First-principles data

crystal; symmetry; system; measured; functional; electron affinity [eV]
InAlN2; P3m1; (11-20) surface, 5.0 Å film; -; GGA-PBE; 4.36
hexagonal La2O3; P-3m1; (0001) surface, 6.2 Å film; La2O3 (P-3m1): electron affinity = 1.9 eV; GGA-PBE; 1.79
Ga2AlP3; Imm2; (100) surface, 11.7 Å film; -; GGA-PBE; 4.22
ordered Ga₀.₂Al₀.₈As (100); No. 82; 18.0 Å thick; -; GGA-PBEsol; 4.35